Calculations on Mn replacing Al at the Σ7 (321) symmetric tilt boundary about [-111] in CsCl-type RuAl (substituting for Al 1.5 Å from the boundary plane, one solute atom per 1.00 nm²) with DFT (r2SCAN) (remark: not checked against measurements) yield an E_seg relative to a substitutional site in bulk RuAl (negative if bound) of -0.04 eV.
With r2SCAN+rVV10, we obtain for the etch step CCl4(g) → CCl3 (on 1 Ru) + Cl (on 1 Ru), where the CCl3 is held only through its Cl, with no bond from its C to the surface (CCl4 breaking its C-Cl bond) on bare RuO2(110) (1.18 nm² cell) (remark: not checked against measurements; r2SCAN+rVV10's magnetism here may be an artefact) a reactant adsorption energy before reaction (negative means binding) of -1.20 eV.